According to a mean-field microkinetic model on r2SCAN+rVV10//rev-vdW-DF2 (worse than guessing on published processes), thermal ALD of Rh on Rh(100) from Rh(CH2CHCH2)3, then H2 (doses: 10 Pa for 2 s then 100 Pa for 10 s, with 5 s purges) (remark: this model missed its lab check; the precursor already loosens a ligand as it lands; the model has no sink for the precursor's carbon, so any that stays limits growth; saturation is unsure, as dense layers rebuild the surface; no growth of Rh; that may be false, as this functional puts deposition too far uphill) has a net Rh deposition per ALD cycle at 100 °C of 0.065 atoms/nm².